crystal	system	functional	remark	net Mo atom uptake per ALD cycle at 100 °C [atoms/nm²]
Mo(PhMe)2/purge/CH3CH(CH3)OH/purge recipe for thermal ALD of Mo on Mo(110)	doses: 10 Pa for 2 s then 100 Pa for 10 s, with 5 s purges	a mean-field microkinetic model on rev-vdW-DF2 (worse than guessing on published processes)	this model missed its lab check; the model has no sink for the precursor's carbon, so any that stays limits growth; no growth of Mo, with solid MoC favoured; that may be false, as this functional puts deposition too far uphill; the lack of growth may be false, as a ligand can't leave in the model	0.00